| Formula | Space group | Case | Functional | Average outward movement of the atoms coordinating the defect site [Å] | Maximum atomic displacement in the host lattice [Å] |
|---|---|---|---|---|---|
| Pd2AuSn | P4/mmm | neutral Sn vacancy (V(Sn)), 32-atom cell | r²SCAN | -0.017 | 0.141 |
| Sc5AlN6 | Cmmm | neutral Sc vacancy (V(Sc)) (site 2 of 3), 24-atom cell | r²SCAN | 0.113 | 0.243 |
| La8Ge3AsTe4 | R-3m | neutral Te vacancy (site 1 of 2), 32-atom cell | r²SCAN | -0.003 | 0.056 |
| Ag5Al | Pmmn | neutral Ag vacancy (V(Ag)) (site 1 of 3), 24-atom cell | r²SCAN | -0.037 | 0.066 |
| HfCrAl4 | Pmma | neutral Cr vacancy (V(Cr)), 24-atom cell | r²SCAN | -0.059 | 0.272 |
| CuTiGe | P63mc | neutral Cu antisite on the Ge site (Cu(Ge)), 36-atom cell | r²SCAN | -0.034 | 0.071 |
| Sc4WRu5 | P4/mmm | neutral Sc antisite on the W site (Sc(W)), 40-atom cell | r²SCAN | 0.046 | 0.050 |
| In3AlN3As | Pm | neutral In-on-Al antisite, 32-atom cell | r²SCAN | 0.244 | 0.591 |
| CaAu10Ag2 | P-1 | neutral Ag vacancy (V(Ag)), 26-atom cell | r²SCAN | -0.105 | 0.225 |
| Au4Ag3Al | P4/mmm | neutral Ag vacancy (V(Ag)) (site 1 of 2), 32-atom cell | r²SCAN | -0.049 | 0.074 |
| Hf3ZrCo4 | R-3m | neutral Hf vacancy (V(Hf)) (site 2 of 2), 32-atom cell | r²SCAN | 0.120 | 0.165 |
| YLuSc2O6 | R3 | neutral Lu vacancy (V(Lu)), 40-atom cell | HSE | 0.245 | 0.293 |
| Mg6ZnGa | Amm2 | neutral Mg vacancy (V(Mg)) (site 2 of 4), 32-atom cell | r²SCAN | -0.057 | 0.213 |
| Cu11Ga3 | Pm | neutral Cu vacancy (site 3 of 6), 28-atom cell | r²SCAN | -0.024 | 0.085 |
| CoAgAl2 | Fm-3m | neutral Ag vacancy (V(Ag)), 32-atom cell | r²SCAN | -0.222 | 0.222 |
| CdSn3Se4 | R-3m | neutral Se vacancy (V(Se)) (next to 3 Cd and 3 Sn), 32-atom cell | r²SCAN | -0.079 | 0.421 |
| Ti6NO2 | P-31m | neutral O vacancy (V(O)), 27-atom cell | r²SCAN | 0.035 | 0.044 |
| Ta2MoGe2Si4 | C2 | neutral Si vacancy (V(Si)) (next to 3 Mo, 5 Si and 2 Ta), 27-atom cell | r²SCAN | -0.015 | 0.165 |
| Sc3Ni4Ge2Si2 | Immm | neutral Si antisite on the Ge site (Si(Ge)), 33-atom cell | r²SCAN | -0.023 | 0.068 |
| LaRhPF | P4/nmm | neutral F vacancy (V(F)), 32-atom cell | r²SCAN | 0.008 | 0.090 |
| TaW3S5Se3 | Pm | neutral S vacancy (V(S)) (site 2 of 5), 24-atom cell | r2SCAN+D3(BJ) | -0.034 | 0.058 |
| Cr5MnSi2 | P-4m2 | neutral Cr-on-Si antisite, 32-atom cell | r²SCAN | 0.002 | 0.018 |
| UNi4Zn | F-43m | neutral Zn vacancy, 24-atom cell | r²SCAN | -0.024 | 0.163 |
| HfFe4Pd | F-43m | neutral Fe vacancy (V(Fe)), 24-atom cell | r²SCAN | -0.060 | 0.077 |